hydroxylated α-quartz SiO₂(101̄0) with 7.6 vicinal silanol groups per nm², Cl atom (bonded to Al; accepting an H bond from O; one of 2 alike) of intact adsorbed AlCl3, coverage 0.76 per nm²; HSE06 ΔSCF on r2SCAN+rVV10 geometries (remark: not checked against measurements); Cl 2p3/2 XPS chemical shift referenced to the Cl atom bonded to Al in the free AlCl₃ molecule -1.39 eV
(1̄11) face of monoclinic-phase HfO₂ hydroxylated to 2.3 terminal and 2.3 bridging OH nm⁻² with 2.3 coadsorbed H₂O nm⁻², Cl atom (bonded to Mo; accepting 2 H bonds from O) of intact adsorbed MoO2Cl2, coverage 0.76 per nm²; PBEsol ΔSCF on r2SCAN+rVV10 geometries (remark: not checked against measurements; a bond of the surface opens); Cl 2p3/2 XPS chemical shift referenced to the Cl atom bonded to Mo in the free MoO₂Cl₂ molecule -3.47 eV